Crystal & Symmetry & System & Functional & Remark & ¹⁷⁷Hf Fermi contact hyperfine interaction [MHz] & ¹⁷⁷Hf dipolar HFC A$_{dip}$ (A∥ = A$_{iso}$ + 2A_dip) [MHz] \\
\hline
monoclinic HfO$_2$ & P2$_1$/c & defect pair of Ti at the Hf position and Si at the Hf position (TiHf–SiHf), charge +1, spin 1/2, about C1 symmetry, nucleus: Hf with 7 O at 2.01 to 2.35 Å, 2.35 Å from the atom with the most spin & r2SCAN on HSE06 geometries & a lower, rearranged state exists; the isotropic part lacks core polarization & -19.4 & -0.88 \\